Simulation summary

Task: estimate the DFT-r2SCAN result for a neutral Pt vacancy (site 1 of 2) in Fe2Pt3 (space group Fdd2) (30-atom cell, Pt-rich).
Answer: E_f 1.30 eV

Task: estimate the DFT-HSE06 result for the Cu5Ge(100) surface (space group C2/m) (15.3 Å film).
Answer: electronic DOS in a window of about ±0.2 eV centered on the Fermi energy 0.196 states/eV per atom